compound & space group & case & functional & strong-absorption onset (α = 10 μm⁻¹) [eV] & reflectance at 589 nm [%] & refractive index at 589 nm & k at 589 nm & refractive index at 193 nm & k at 193 nm & experimental value \\
\hline
CO2 & R-3c & at 1 GPa & rVV10 & 7.395 & 6.067 & 1.654 & 0.000 & 2.065 & 0.000 & CO2 (cubic) at ambient pressure: refractive index 1.4 (at 589 nm, solid CO2) \\
orthorhombic MgSiN$_{2}$ & - & - & LAK & 6.415 & 10.76 & 1.976 & 0.000 & 2.667 & 0.152 & - \\
Mg6Cd2Zn4Te3Se9 & Pm & on the lattice of Mg6Cd2Zn4Te3S9 & HSE & 3.521 & 21.11 & 2.699 & 0.050 & 2.561 & 2.190 & - \\
rhombohedral CaPb$_{2}$B$_{6}$O$_{12}$ & R$\bar{3}$ & - & r²SCAN & 5.474 & 8.844 & 1.847 & 0.000 & 2.287 & 0.733 & - \\
hexagonal SrO & P6$_{3}$/mmc & +1% biaxial strain in the (11-20) plane & HSE & 5.214 & 8.964 & 1.855 & 0.000 & 2.242 & 0.383 & unstrained SrO (rock-salt, Fm-3m): refractive index 1.88 (at 535 nm) \\
trigonal IrMgRbCl$_{6}$ & P312 & - & SCAN+rVV10 & 4.535 & 9.621 & 1.899 & 0.000 & 2.549 & 0.903 & - \\
BaCaGeS4 & P21/m & - & mBJ & 4.289 & 14.47 & 2.228 & 0.000 & 2.729 & 1.528 & - \\
monoclinic ordered RbAlSe$_{1.5}$S$_{0.5}$ & Pm & - & TPSSh & 4.905 & 11.28 & 2.011 & 0.000 & 2.658 & 1.244 & - \\
orthorhombic PbSrPI & Pmm2 & - & HISS & 2.178 & 27.93 & 3.216 & 0.275 & 1.360 & 1.436 & - \\
hexagonal GaFeO$_{3}$ & P6$_{3}$/mmc & - & GGA-PBEsol & 1.654 & 24.34 & 2.599 & 0.888 & 1.419 & 0.600 & - \\
orthorhombic SnGa$_{2}$MgN$_{4}$ & Amm2 & - & r²SCAN & 2.911 & 18.85 & 2.510 & 0.226 & 2.634 & 1.213 & - \\
trigonal Ga$_{3}$Sr$_{3}$Si$_{2}$SbO$_{14}$ & P321 & - & GW (G₀W₀@r²SCAN) & 6.918 & 6.484 & 1.683 & 0.000 & 1.958 & 0.025 & - \\